Calculated properties

compound & symmetry & case & method & remark & result \\
\hline
Ag2Au6Mn(100) & C2/m, no. 12 & 8.6 Å thick & r2SCAN+rVV10 & doubtful: it includes the strain energy of another functional's geometry & surface energy 1.41 J/m² \\
TiTaNb2Co8 & P-4m2 & W substituting for Nb, 1 in 4 & PBEsol+DMFT & - & largest lasting moment of a d shell in the paramagnet 0.245 μB; largest instantaneous moment of a d shell 1.752 μB \\